First-principles data

According to DFT-PBEsol, a 2D sheet of SSeW has an average in-plane Young's modulus of the sheet of 137.0 N/m.

According to DFT-PBEsol, a 2D sheet of ordered PbS$_{0.5}$Se$_{0.5}$ has an average in-plane Young's modulus of the sheet of 44.76 N/m.

At the DFT (LDA) level, a 2D sheet of ordered AlSe$_{0.5}$S$_{0.5}$ shows an average in-plane Young's modulus of the sheet of 78.26 N/m.

According to DFT (LDA), a 2D sheet of HfSe$_2$ (hafnium(IV) selenide) has an average in-plane Young's modulus of the sheet of 71.51 N/m.

According to DFT-r2SCAN, a 2D sheet of MoSeTe has an average in-plane Young's modulus of the sheet of 92.29 N/m.

According to Stillinger-Weber (force field), a 2D sheet of ordered MoS$_{1.5}$Se$_{0.5}$ has an average in-plane Young's modulus of the sheet of 96.77 N/m.

At the MACE-MPA-0 (machine-learned potential) level, a 2D sheet of TiSnS$_4$ (titanium tin sulfide) shows an average in-plane Young's modulus of the sheet of 55.38 N/m.

According to DFT-PBEsol, a sheet of BiSbSTe2 has an average in-plane Young's modulus of the sheet of 51.81 N/m.

At the DFT-PBEsol level, a 2D sheet of BiSbSeTe$_2$ shows an average in-plane Young's modulus of the sheet of 61.54 N/m.

According to PET-OMAD-S (machine-learned potential), a 2D sheet of HfSTe$_3$W has an average in-plane Young's modulus of the sheet of 56.67 N/m.

At the DFT-PBEsol level, a sheet of InBiPCl shows an average in-plane Young's modulus of the sheet of 38.36 N/m.

At the DFT (LDA) level, a 2D sheet of HfI$_2$N$_2$Zr shows an average in-plane Young's modulus of the sheet of 158.7 N/m.

At the DFT (LDA) level, a 2D sheet of ordered In$_{0.5}$Ga$_{0.5}$Se shows an average in-plane Young's modulus of the sheet of 59.80 N/m.

According to DFT (LDA), a sheet of AlN has an average in-plane Young's modulus of the sheet of 115.0 N/m.

According to DFT-PBE, a 2D sheet of ZnSnS$_2$ (zinc tin sulfide) has an average in-plane Young's modulus of the sheet of 56.43 N/m.

At the DFT (LDA) level, a 2D sheet of SSeSn shows an average in-plane Young's modulus of the sheet of 66.24 N/m.

At the DFT-PBEsol level, a 2D sheet of AsSbSe$_2$Te shows an average in-plane Young's modulus of the sheet of 66.43 N/m.

At the PET-OMAD-S+D3(BJ) (machine-learned potential) level, a 2D sheet of Br$_6$GeZn shows an average in-plane Young's modulus of the sheet of 24.11 N/m.

According to PW91, a 2D sheet of MoTe$_2$ (molybdenum(IV) telluride) has an average in-plane Young's modulus of the sheet of 78.25 N/m.

At the rVV10 level, a 2D sheet of MoSe$_2$ (molybdenum(IV) selenide) shows an average in-plane Young's modulus of the sheet of 98.35 N/m.

At the DFT-PBE level, a 2D sheet of In$_2$S$_3$ (indium sulphide) shows an average in-plane Young's modulus of the sheet of 80.31 N/m.

At the PET-OMat-S (machine-learned potential) level, a 2D sheet of GeSSe shows an average in-plane Young's modulus of the sheet of 59.46 N/m.

At the PET-OMat-S (machine-learned potential) level, a 2D sheet of FeI$_2$ (ferrous iodide) shows an average in-plane Young's modulus of the sheet of 27.52 N/m.

According to PET-OMat-S+D3(BJ) (machine-learned potential), a sheet of GaSe has an average in-plane Young's modulus of the sheet of 67.26 N/m.